Calculated properties

compound & case & theory & remark & stable charge with the Fermi level at the VBM of 4H-SiC [e] & stable charge with the Fermi level at the CBM of 4H-SiC [e] \\
\hline
V_C near the interface of SiO$_2$ on polar 4H-SiC surfaces (interface model 3) & 4H-SiC(0001)/SiO$_2$, Si face, interface 1, 3.8 Å inside the SiC, site coordination 4 Si & HISS & one site in one model; shallow levels aren't counted & 2 & -2 \\